Formula	Space group	Theory	Remark	Result
La6Sb2AsTe3	C2/m	DFT-LDA	doubtful: it includes the strain energy of another functional's geometry	formation enthalpy -1.5 eV atom⁻¹
CaLaRhPd	C2	hybrid DFT (HSE06)	-	DOS near EF (about ±0.4 eV) 0.283 states/eV per atom